First-principles data

clean (110) facet of W, (cyclopentadienyl)tris(dimethylamido)hafnium adsorbed on a full inhibitor layer of aniline (bound by aniline → C6H6N* + ½ H2; 2.7 per nm²), less one molecule per cell,, surface cell area 1.48 nm²
functional: transition-state theory on rev-vdW-DF2//r²SCAN+rVV10
remark: not checked against measurements; its electronic state is in doubt; with estimated vibrations
Arrhenius activation energy of molecular desorption (250 °C): 0.90 eV
log10 of the rate constant of molecular desorption in s⁻¹ (150 °C): 8.4
log10 of the rate constant of molecular desorption in s⁻¹ (250 °C): 10.4
log10 of the rate constant of molecular desorption in s⁻¹ (350 °C): 11.8

clean (0001) facet of Co, dicarbonyl(cyclopentadienyl)cobalt adsorbed on a full inhibitor layer of acetylacetone (enol) (bound by Hacac → C5H7O2* + ½ H2; 2.7 per nm²), less one molecule per cell,, A = 1.47 nm², P = 10 Pa
functional: transition-state theory on optB88-vdW//r²SCAN+rVV10
remark: not checked against measurements; with estimated vibrations
log10 of the equilibrium fractional coverage by the intact molecule, ignoring reactions (250 °C): 0.0

bare Ru(0001), reaction Si(OH)(OtBu)3 → Si(OH)(OtBu)2* + OtBu* (Si(OH)(OtBu)3 = tris(tert-butoxy)(hydroxy)silane) at a full inhibitor layer of aniline (bound by aniline → C6H6N* + ½ H2; 1.9 per nm²), 1.57 nm² cell, gas at 10 Pa
functional: transition-state theory on r²SCAN+rVV10
remark: not checked against measurements; from a constrained structure, not a true saddle; the inhibitors move aside, over an unknown barrier; with estimated vibrations
log10 of the prefactor of the reaction from the adsorbed state in s⁻¹ (250 °C): 11.7
log10 of the rate constant of the reaction from the adsorbed state in s⁻¹ (250 °C): -26.4

clean (111) facet of Cu, tetrakis(dimethylamido)hafnium adsorbed on a full inhibitor layer of butyltrihydroxysilane (bound by Si(nBu)(OH)3 → SiC4H11O3* + ½ H2; 5.4 per nm²), less one molecule per cell,, surface cell area 1.48 nm²
functional: r²SCAN+rVV10
remark: the reference layer relaxed to a lower form
shortest distance from the molecule's Hf to an inhibitor's H: 3.25 Å
height of the precursor's Hf above the undisturbed layer's top heavy atom: 3.2 Å
net Bader charge of the adsorbed molecule: 0.02 e